Task: estimate the revPBE result for SnSi₇C₈ (No. 156).
Answer: computed smallest valence-to-conduction band gap at the same k-point 2.497 eV

Task: estimate the TPSS result for Ba4BiSb (I4mm) (-3% biaxial strain in the (001) plane) (remark: doubtful).
Answer: near-Fermi-level density of states (DOS, window half-width ≈ 0.2 eV) 0.693 states/eV per atom

Task: estimate the r2SCAN meta-GGA result for Ga₃Y₂N₅ (No. 71) (remark: without LO-TO splitting).
Answer: highest optical phonon frequency at Γ 667 1/cm

Task: estimate the PW91 result for a sheet of SnSiSSe3 (remark: doubtful).
Answer: E_vac − E_VBM 5.97 eV